DFT results

With HSE06 on r²SCAN geometries, we obtain for an O atom (bonded to 1 In, 2 Ga and 1 Zn; 2.77 Å from the defect) at an O vacancy holding one H (charge -1; as H on metal; the missing O was bonded to 3 In; nearest metals In at 1.6 Å, In at 2.1 Å, In at 2.2 Å, Ga at 2.9 Å and Ga at 3.5 Å) in amorphous InGaZnO4 (cooled at 3 K/ps) (remark: such values missed their lab check; a learned potential made the glass; metals trap two of the electrons, and in HSE06 such forms are almost never as stable as charge +1) a C_Q (e²qQ/h) of ¹⁷O of 5.07 MHz. With transition-state theory on rev-vdW-DF2//r²SCAN+rVV10, we obtain for the reaction O-H* + HfCp(NMe2)3 → O-Hf(C5H5)(NMe2)2* + HNMe2 (HfCp(NMe2)3 = (cyclopentadienyl)tris(dimethylamido)hafnium) at a full inhibitor layer of butanoic acid (bound by nPrCOOH + OH* → C4H7O2* + H2O; 3.4 per nm²) on amorphous SiO2 with 4.1 OH per nm² (1.45 nm² cell, gas at 10 Pa) (remark: not checked against measurements; from a constrained structure, not a true saddle; one patch of a glass that a learned potential made; the separated products may be too high; the slab has a lower form; with estimated vibrations) a log10 of net reaction events per site per second at 150 °C, disregarding competing reactions of -13.5, a log10 of net reaction events per site per second at 250 °C, disregarding competing reactions of -11.9 and a log10 of net reaction events per site per second at 350 °C, disregarding competing reactions of -10.8.